DFT results

[PBEsol] LaIrGe3(100) surface [I4mm, tetragonal], film 6.6 angstroms in thickness (remark: doubtful): DOS near EF (about ±0.2 eV) = 0.348 states/eV per atom
[PBEsol] cubic perovskite caesium magnesium fluoride: V/N = 14.6 Å³/atom
[PBE] Hf3TiN4 [Pm-3m], neutral N vacancy (next to 4 Hf and 2 Ti), 32-atom cell, from the pure elements: formation enthalpy = 3.06 eV
[PBE] 3C-carborundum(110) surface [F-43m, cubic], 15.4 Å film with H-terminated surfaces: E_vac − E_CBM = 3.37 eV